First-principles data

crystal  symmetry  case  theory  remark  result
bare C54-TiSi2(001)  -  C atom (bonded to H and 2 C; one of 2 alike) of intact adsorbed HfCp(NMe2)3, coverage 0.64 per nm²  r2SCAN ΔSCF on r2SCAN+rVV10 geometries  not checked against measurements; the thin slab distorts; the surface is metastable, as it has a lower form; partly dissociated, with a bond stretched by over 18%  core-level C 1s binding-energy shift (relative to C bonded to H, 2 C and Hf in gaseous HfCp(NMe2)3, after adding the adsorbate-free surface's work function) -1.89 eV; initial-state part of the C 1s shift (relative to C bonded to H, 2 C and Hf in gaseous HfCp(NMe2)3, after adding the adsorbate-free surface's work function) 0.26 eV; final-state (screening) part of the C 1s shift (relative to C bonded to H, 2 C and Hf in gaseous HfCp(NMe2)3, after adding the adsorbate-free surface's work function) -2.15 eV
nitrided 4H-SiC(11-20)/SiO2 stack  -  C atom (bonded to 3 Si at 1.79 to 1.80 Å; 0.0 Å from the defect's centre; 0.7 Å into the 4H-SiC from the interface) at a C dangling bond (backed by three Si) (charge -1; 0.7 Å into the 4H-SiC from the interface) in a stack  r2SCAN ΔSCF on HSE06 geometries  atoms' shifts narrowly missed their lab check; one small model of the interface  C 1s XPS peak shift toward higher binding energy relative to the mean line inside defect-free 4H-SiC -2.01 eV
α-cristobalite SiO2(101) slab with single (Q3) silanols at a coverage of 4.9 nm⁻²  -  C atom (in C6H18N3Si; bonded to 3 H and N; one of 6 alike) of the adsorbed product of the step O-H* + SiH(NMe2)3 → O-Si(NMe2)3* + H2, adsorbed at an areal density of 0.61/nm²  HSE06 ΔSCF on r2SCAN+rVV10 geometries  not checked against measurements; the product may have lower forms  C 1s CLS (ref.: C bonded to 3 H and N in SiH(NMe2)3 gas) 0.09 eV
Mo(110) (clean surface)  -  C atom (in C5H13O2Si; bonded to 2 H, C and Si) of reacted Si(nPr)(OMe)3 (split into C5H13O2Si (on Mo) and CH3O (on Mo)), adsorbed at an areal density of 0.65/nm²  r2SCAN ΔSCF on r2SCAN+rVV10 geometries  not checked against measurements; other products may be lower  core-level C 1s binding-energy shift (relative to C bonded to 2 H, C and Si in gaseous Si(nPr)(OMe)3, after adding the adsorbate-free surface's work function) -1.07 eV; initial-state part of the C 1s shift (relative to C bonded to 2 H, C and Si in gaseous Si(nPr)(OMe)3, after adding the adsorbate-free surface's work function) 1.78 eV; final-state (screening) part of the C 1s shift (relative to C bonded to 2 H, C and Si in gaseous Si(nPr)(OMe)3, after adding the adsorbate-free surface's work function) -2.85 eV
Ru(0001) surface with a 1/4 ML p(2×2) oxygen adlayer in hcp hollow sites  -  C atom (bonded to 3 H and N; C-N 1.45 Å; one of 3 alike) of intact adsorbed Al(NMe2)3, adsorbed at an areal density of 0.99/nm²  PBEsol ΔSCF on r2SCAN+rVV10 geometries  not checked against measurements  core-level C 1s binding-energy shift (relative to C bonded to 3 H and N in gaseous Al(NMe2)3, after adding the adsorbate-free surface's work function) -0.45 eV
bare Pnma-NiSi(010) (shortest cell edge along b)  -  C atom (in CH3; bonded to 3 H, and to Si of the surface) of reacted AlHMe2 (split into CH4Al (on Ni and Si) and CH3 (on Si)), adsorbed at an areal density of 0.89/nm²  RPBE ΔSCF on r2SCAN+rVV10 geometries  not checked against measurements; the thin slab distorts; the surface is metastable, as it has a lower form; other products may be lower  core-level C 1s binding-energy shift (relative to C bonded to 3 H and Al in gaseous AlHMe2, after adding the adsorbate-free surface's work function) -1.56 eV
NH2/NH-terminated a-Si3N4 (4.3 NH2 nm⁻², 4.3 NH nm⁻²)  -  C atom (in CO2; bonded to 2 O, and to N of the surface) of reacted CO2 (turned into CH2NO2 (with NH2 from the slab, on Si)), adsorbed at an areal density of 0.86/nm²  PBEsol ΔSCF on r2SCAN+rVV10 geometries  not checked against measurements; one small patch, and a learned potential made the glass; the surface is metastable, as it has a lower form; other products may be lower; less sure, as electrons probably drifted into a level that the hole pulls down  C 1s binding energy shift relative to C bonded to 2 O in gas-phase CO2 -3.45 eV
Ir(111) (clean surface)  -  C atom (in C14H17Ru; bonded to 3 C and Ru; one of 2 alike) of the adsorbed product of the step Ru(EtCp)2 → C14H17Ru* + H* (Ru(EtCp)2 dissociates at a C-H bond of an ethyl's CH3), adsorbed at an areal density of 0.98/nm²  RPBE ΔSCF on r2SCAN+rVV10 geometries  not checked against measurements; the product may have lower forms  core-level C 1s binding-energy shift (relative to C bonded to 3 C and Ru in gaseous Ru(EtCp)2, after adding the adsorbate-free surface's work function) -0.04 eV
bare amorphous InGaZnO4  -  C atom (in C4H10Ga; bonded to 2 H, C and Ga; C-C 1.53 Å, C-Ga 1.96 Å) of reacted GaEt3 (split into C4H10Ga (on O) and C2H5 (on Ga)), coverage 0.86 per nm²  PBEsol ΔSCF on r2SCAN+rVV10 geometries  not checked against measurements; one small patch, and a learned potential made the glass; other products may be lower  core-level C 1s binding-energy shift (relative to C bonded to 2 H, C and Ga in gaseous GaEt3) -0.48 eV
am-Al2O3 with a surface OH concentration of 7.2 per nm²  -  C atom (bonded to 2 O and C) of intact adsorbed tBuCOOH, adsorbed at an areal density of 0.90/nm²  PBEsol ΔSCF on r2SCAN+rVV10 geometries  not checked against measurements; one small patch, and a learned potential made the glass; the surface is metastable, as it has a lower form; less sure, as electrons probably drifted into a level that the hole pulls down  core-level C 1s binding-energy shift (relative to C bonded to 2 O and C in gaseous tBuCOOH) -0.02 eV
bare Si(100), with buckled dimers (p(2×2))  -  C atom (bonded to 3 C and N) of intact adsorbed tBuNH2, coverage 0.85 per nm²  r2SCAN ΔSCF on r2SCAN+rVV10 geometries  not checked against measurements  core-level C 1s binding-energy shift (relative to C bonded to N and 3 C in gaseous tBuNH2) 0.55 eV; initial-state part of the C 1s shift (relative to C bonded to N and 3 C in gaseous tBuNH2) 2.23 eV; final-state (screening) part of the C 1s shift (relative to C bonded to N and 3 C in gaseous tBuNH2) -1.68 eV
clean monoclinic HfO2(-111) slab  -  C atom (bonded to 2 O and C, and to O of the surface) of intact adsorbed acetic acid, adsorbed at an areal density of 0.76/nm²  PBEsol ΔSCF on r2SCAN+rVV10 geometries  not checked against measurements; at best metastable, as a reacted form is lower  C 1s CLS vs. the C site with 2 O and one C as bonded neighbors in gas-phase AcOH -0.88 eV
bare RuAl(110)  -  C atom (bonded to 3 H and C) of intact adsorbed acetylacetone (enol), coverage 1.00 per nm²  PBEsol ΔSCF on r2SCAN+rVV10 geometries  not checked against measurements  core-level C 1s binding-energy shift (relative to C bonded to 3 H and C in gaseous Hacac, 1.49 Å from its heavy neighbour, after adding the adsorbate-free surface's work function) -1.58 eV
4H-silicon carbide  P6_3mc, No. 186  B atom occupying a C lattice site, 4H polytype, charge -1, on the C site with 4 Si at 1.89 Å, atom: C with 4 Si at 1.86 to 1.90 Å, 3.1 Å from the defect  PBEsol ΔSCF on r2SCAN geometries  such values missed their lab check  C 1s binding energy shift with respect to the corresponding site in the pristine bulk -0.49 eV; C 1s core-level binding energy shift relative to the average over C sites in the perfect crystal -0.47 eV
clean Si-Co-Si trilayer-terminated CoSi2(111)  -  C atom (bonded to 3 H, and to Si of the surface) of intact adsorbed CH3, adsorbed at an areal density of 0.91/nm²  PBEsol ΔSCF on r2SCAN+rVV10 geometries  not checked against measurements  ΔEB(C 1s) relative to C bound to 4 H in CH4(g), with the adsorbate-free work function φ added to the Fermi-referenced EB -2.35 eV